DFT results

When InSnO2 (R-3m) is calculated with r²SCAN+rVV10, at 300 K with vibrations, the volume at 300 K with vibrations by r2SCAN is 15.80 Å³ per atom.
We ran r²SCAN on v_Si× in Mg₆SiO₈ (Fm3̄m, cubic) (Si-rich) and found that its formation energy is 13.82 eV.
When CaPd4Sn2 (P42/mnm) is calculated with r²SCAN, the density is 8.56 g/cm³, the energy above competing phases is 61 meV/atom, the cohesive energy is 4.18 eV/atom and the states at Fermi level is 0.52 per eV per atom.
We ran r²SCAN, against HSE06's band edges on Mgᵢ in AgPS (Pnma, orthorhombic) and found that its defect's donor level, below the conduction-band bottom is 0.37 eV and its defect's deepest level, from the nearer band edge is 0.37 eV.
When inverse perovskite Ti₃InN is calculated with r²SCAN, quasi-harmonic to first order, the mean linear thermal expansion at 300 K by r2SCAN is 5.3 10⁻⁶/K, the mean linear thermal expansion from 300 to 1000 K by r2SCAN is 5.8 10⁻⁶/K, the mean Grüneisen parameter at 300 K by r2SCAN is 0.94 and the thermal pressure coefficient at 300 K by r2SCAN is 2.34 MPa/K.
We ran r²SCAN on the Fe-Ni compound Fe₅Ni₃ (P4/mmm, tetragonal) and found that its mean energy of a set of vacancies is 1.86 eV.
When YInSe₃ (yttrium indium selenide) (R3m, rhombohedral) is calculated with derived from HSE06, and from the study of doping limits (r²SCAN+rVV10, against HSE06's band edges), the span between the two doping limits is 1.53 eV.
When polar orthorhombic ZrO₂ is calculated with r²SCAN, the calculated band gap is 4.40 eV. Measurements on ZrO2 (phase not stated) find a band gap of 5.7 eV (approximate).
We ran r²SCAN+rVV10 on Sc₅N₄ (scandium nitride) (R3̄m, rhombohedral) and found that its formation energy is -2.01 eV/atom.
When ScMn2 (Cmcm) is calculated with r²SCAN, the shear modulus is 60 GPa and the Young's modulus is 138 GPa.
When Mg3Al4Ir(HPO4)4(PO4)4·8H2O (P1) is calculated with r²SCAN, the density is 2.78 g/cm³, the energy above competing phases is 47 meV/atom and the cohesive energy is 4.83 eV/atom.
We ran r²SCAN+rVV10 on luzonite-type In₀.₂₅Ga₀.₇₅P and found that its formation energy is -0.44 eV/atom.
When a (102)-oriented surface of Ta₄GaB (tantalum gallium boride) (P4/nbm, tetragonal) is calculated with r²SCAN, the surface energy is 2.98 J/m2.
When AgZnInTe₃ (silver zinc indium telluride) (I4̄2d, tetragonal) is calculated with r²SCAN+rVV10, the magnetic moment is 0.00 μB/atom.
When chalcopyrite AgGaTe₂ is calculated with DD-r²SCANH with spin-orbit coupling, the calculated band gap is 1.11 eV. In experiments on it, the band gap is 1.32 eV (chalcopyrite, direct).
We ran PBEsol on Hf₃₆SnSi₁₇C₁₈ (P6̄m2, hexagonal) and found that its magnetic moment is 0.00 μB/atom.
When Fe₈PtGa₇Te₈O₄₈ (P312, trigonal) is calculated with HSE06, the formation energy is -1.34 eV/atom.
We ran r²SCAN+rVV10 on AcFeN2 (P4/nmm) and found that its largest atomic moment is 3.25 μB, its magnetisation is 0.00 T, its size of the spin polarisation at Fermi level is 0.00 % and its lead of parallel spins over the best other order is -366 meV per magnetic atom.
When LiCd₂GaTe₄ (lithium cadmium gallium telluride) (I4̄, tetragonal) is calculated with DD-r²SCANH with spin-orbit coupling, the calculated band gap is 1.94 eV.
We ran r²SCAN on Ca₂HgN (calcium mercury nitride) (P6₃/mmc, hexagonal) and found that its formation energy is -0.80 eV/atom.
We ran r²SCAN on the (0001) surface of MnFeGe (P-3m1) and found that its work function is 3.68 eV.
When Zr5Te (C2/m) is calculated with r²SCAN, the formation energy is -0.25 eV/atom.
We ran r²SCAN on a (210)-oriented surface of AgPd₅Se₈ (silver palladium selenide) (F4̄3m, cubic) and found that its surface energy is 0.55 J/m2.
When a (112̄0)-oriented surface of Mn-Co-Al compound MnCo₅Al₄ (R3̄m, rhombohedral) (slab: large) is calculated with RPBE, the adsorption energy of H by RPBE is -0.73 eV, the adsorption energy of S by RPBE is -2.12 eV and the adsorption energy of H less that of S by RPBE is 1.39 eV.